Calculated properties

Crystal	Symmetry	Case	Theory	Cell efficiency in sunlight [%]	Open-circuit voltage in sunlight [V]	Short-circuit current per watt in sunlight [mA/W]	Fill factor in sunlight [%]
ZnInPTe	Pmn21	light: sun, lifetime: 1, gap: HSE06, bands: semilocal	a photovoltaic cell's simulation (drift-diffusion, with HSE06's gap and AMSET on r2SCAN's bands)	19.2	0.90	266	80